formula & system & method & remark & infrared intensity (per cell, field normal to the surface) [km/mol] \\
\hline
Mo(110) (clean) & band of the rock of CH3 bonded to Ga and Mo (the lower in wavenumber of 2 such; one mode per cell) at the reacting site after the step GaMe3 → GaMe2* + Me*, supercell cross-section 1.1 nm² & rev-vdW-DF2 & not checked against measurements; the product may have lower forms & 2.3 \\